compound & case & functional & remark & ¹⁷O quadrupolar coupling constant C_Q [MHz] \\
\hline
amorphous InGaZnO$_{4}$ (a-InGaZnO$_{4}$) & O atom (bonded to 2 In and 1 Ga at 1.85 to 2.08 Å), defect-free, quenched sample 8 & LAK on r²SCAN geometries & such values missed their lab check; a learned potential made the glass & 4.17 \\